## MnIr3Al4 (space group Pmmm)
DFT (r2SCAN) results
sizes of spin moments (with spin-orbit coupling, Mn): 3.08 μB
net spin moment (with spin-orbit coupling): 2.78 μB per formula unit

## RbMgFe2Br8 (space group P1, triclinic)
r2SCAN+U+rVV10 results
nearest neighbours (Fe–Br): 2.32 Å
nearest neighbours (Mg–Br): 2.57 Å
nearest neighbours (Rb–Br): 3.68 Å

## SrMgRh (space group P4/nmm, tetragonal)
DFT (r2SCAN) results
interband ε2 (0.5 eV): 27
interband ε2 (0.75 eV): 38
interband ε2 (1 eV): 34
interband ε2 (1.25 eV): 24
interband ε2 (1.5 eV): 20
interband ε2 (2 eV): 16

## RaMn2F6 (space group P-31m, trigonal)
hybrid DFT (HSE06) results
sizes of the largest moments within atomic spheres (Mn): 4.28 μB

## La3Cu2Sn2 (space group Immm, orthorhombic)
DFT (r2SCAN) results
magnetisation: 0.048 T
spin polarisation at Fermi level: 43 %

## cubic copper(I) nitride
hybrid DFT (HSE06) results
calculated band gap: 0.9 eV
measured: optical gap 1.92 eV (anti-ReO3, UV-vis absorption)

## Pm5Re2O12 (space group C2/m, monoclinic)
DFT (r2SCAN) results
distance to the next valence band of its spin: 0.13 eV

## CsRb2Au3P2 (space group R-3m, rhombohedral)
hybrid DFT (HSE06) results
calculated band gap: 1.8 eV

## Ba4Pd3O9 (space group P1, triclinic)
DFT (r2SCAN) results
electron effective mass: 6.90 electron masses

## KTl2In3F12 (space group R-3m, rhombohedral)
DFT (r2SCAN) results
electrons per atom (filled shells, K 3p): 6.0
band centre from the valence band top (filled shells, K 3p): -10.48 eV
electrons per atom (filled shells, Tl 6s): 1.9
band centre from the valence band top (filled shells, Tl 6s): -1.27 eV
electrons per atom (filled shells, Tl 6p): 0.4
band centre from the valence band top (filled shells, Tl 6p): -1.96 eV

## Ba4AgAuO (space group Cmcm, orthorhombic)
DFT (r2SCAN) results
absorption of a small sphere in water (400 to 700 nm): 39 μm²/μm³
absorption of a small sphere in water (700 to 1350 nm): 12 μm²/μm³

## Zr3Pd4Ga4 (space group Immm)
DFT (r2SCAN) results
plasma frequency: 4.05 eV
rms Fermi velocity: 4.49 ×10⁵ m/s
resistivity times mean free path: 14.4 ×10⁻¹⁶ Ω m²
lowest plasma frequency: 1.96 eV
highest plasma frequency: 5.47 eV
resistivity times mean free path along best axis: 7.71 ×10⁻¹⁶ Ω m²